Computed values

We ran r²SCAN on Eu2CrMnSb4 (Imm2) (remark: doubtful) and found that its formation energy is -0.74 eV/atom.
When Sc2AlGaO6 (No. 146) (-1.2% (0001) biaxial strain) is calculated with PBEsol, the lattice constant a is 5.056 Å, the lattice constant c is 13.62 Å, the density is 4.671 g/cm³, the mean distance to the nearest neighbour is 1.926 Å, the shortest distance from Ga to its first shell of neighbours is 1.925 Å and the longest distance from Ga to its first shell of neighbours is 2.084 Å.
We ran PBE0 on PbZnSSe (P-6m2) and found that its computed band gap is 1.81 eV.
When Cs2PbCdCl6 (P4/mmm) (+1% biaxial strain in the (001) plane) is calculated with PBEsol, the mean electron effective mass is 0.37 m_e.
When HgZnS2 (No. 160) is calculated with PBEsol, the shear modulus (Hill average) is 22.39 GPa, the Young's modulus (Hill average) is 60.40 GPa, the elastic constant C11 is 96.68 GPa, the elastic constant C12 is 47.39 GPa and the elastic constant C13 is 48.40 GPa.
We ran Tersoff (force field) on SiGe (Pmma) (+3.6% uniaxial strain along [001]) and found that its energy relative to the unstrained cell is 8.907 meV/atom and its uniaxial stress, positive in tension is 3.763 GPa.
We ran r2SCAN+D3(BJ) on AlB3N3As (No. 25) and found that its density is 3.071 g/cm³, its mean distance to the nearest neighbour is 1.554 Å, its lattice constant a is 2.830 Å, its lattice constant b is 6.635 Å, its lattice constant c is 5.078 Å and its mean distance from the As site to its 3 nearest neighbours is 1.853 Å.
We ran LDA on Hf2ZrSSe5 (No. 156) (-1.6% (0001) biaxial strain) and found that its computed band gap is 0.00 eV.
When Sr2TiMnO6 (P4/mmm) (at 12 GPa) is calculated with PBEsol (remark: not the ground state), the lattice constant a is 3.778 Å, the lattice constant c is 7.503 Å, the density is 5.799 g/cm³, the mean distance to the nearest neighbour is 2.021 Å, the shortest distance from Ti to its first shell of neighbours is 1.889 Å and the longest distance from Ti to its first shell of neighbours is 1.919 Å.
We ran SevenNet-l3i5 (machine-learned potential) on TlAlSb2 (No. 115) and found that its shear modulus (Hill average) is 10.58 GPa, its Young's modulus (Hill average) is 28.97 GPa, its elastic constant C11 is 55.61 GPa, its elastic constant C12 is 27.89 GPa, its elastic constant C13 is 30.25 GPa and its elastic constant C33 is 46.49 GPa.
We ran WC on Au5Sb (No. 155) (+0.8% (0001) biaxial strain) (remark: doubtful) and found that its density of states within about 0.2 eV of the Fermi level is 0.260 states/eV per atom.
We ran LDA+U+SOC on half-Heusler titanium cobalt antimonide (at 2 gigapascals) and found that its lowest optical phonon at the zone centre (negative if imaginary) is 250.5 cm⁻¹.